HSE06 hybrid DFT predicts that P on Si's site with added H near the interface of SiO2 on Si0.75Ge0.25(001) strained to Si (3.5 Å into the Si0.75Ge0.25 from interface 1) (remark: one site in one model; the passivant doesn't stay bonded at the defect; this method missed its lab check) has an E(+2/0) − EV, with EV of Si0.75Ge0.25 of 0.09 eV.

HSE06 hybrid DFT predicts that a Si vacancy with added H near the interface of pseudomorphic Si0.75Ge0.25 on Si(001) (located in Si, interface 1 at a distance of 3.4 Å) (remark: one site in one model; this method missed its lab check) has an E(0/-1) − EV, with EV of Si0.75Ge0.25 of 0.53 eV.

HISS predicts that B_Si near the interface of HfO2/SiO2 on Si-strained Si0.75Ge0.25(001) (0.0 Å below interface 1 on the Si0.75Ge0.25 side, top SiO2/Si0.75Ge0.25(001) interface) (remark: one site in one model; the same calculation in HSE06 missed its lab check) has an E(0/-1) − EV, with EV of Si0.75Ge0.25 of 0.60 eV.